{"compound": "ordered Ge₀.₅Si₀.₅C", "space_group": "No. 160", "system": "ε_biax = +0.5% in the (112̄0) plane", "method": "PBE0@PBE", "calculated smallest direct gap [eV]": 4.274}
{"compound": "La₂AuAgAl₆", "space_group": "No. 99", "system": "under uniaxial strain of +2% in the [010] direction, other dimensions fixed", "method": "DFT-PBEsol", "density of states within about 0.2 eV of the Fermi level [states/eV per atom]": 0.265, "energy relative to the unstrained cell [meV/atom]": 3.588, "uniaxial stress, positive in tension [GPa]": 2.792}
{"compound": "Y₂Se₂Te", "system": "free-standing 2D crystal", "method": "DFT (LDA)", "electron affinity [eV]": 5.05}
{"compound": "MnZn₃", "space_group": "No. 221", "method": "DFT-PBEsol", "remark": "not the ground state", "density of states within about 0.2 eV of the Fermi level [states/eV per atom]": 0.553, "mean Fermi velocity [10⁵ m/s]": 4.769, "spin polarisation near the Fermi level [%]": -15.91, "largest spin moment on one atom [μB]": 2.629, "Poisson's ratio (Hill average)": 0.257, "longitudinal speed of sound in a polycrystal [km/s]": 4.782, "measured": "MnZn3 (α): ordered moment 2.5 μB (for Mn, neutron diffraction)"}
{"compound": "Ba2YTaO6", "space_group": "P4/mmm", "system": "+2% uniaxial strain along [110], other dimensions held", "method": "DFT-PBEsol", "energy relative to the unstrained cell [meV/atom]": 4.798, "uniaxial stress, positive in tension [GPa]": 5.279}
{"compound": "HfO2", "space_group": "P42/nmc", "method": "HSE06@PBE", "calculated band gap [eV]": 6.41, "measured": "HfO2 (amorphous): band gap 5.7 eV (electron energy loss spectroscopy)"}
{"compound": "stannic sulfide (SnS₂)", "system": "free-standing 2D crystal", "method": "DFT (LDA)", "ionization potential [eV]": 6.91}
{"compound": "Ga2Al2PAs3", "space_group": "Cm", "method": "PBEsol+D3(BJ)", "remark": "doubtful: it includes the strain energy of another functional's geometry", "energy of formation [eV per atom]": -0.33}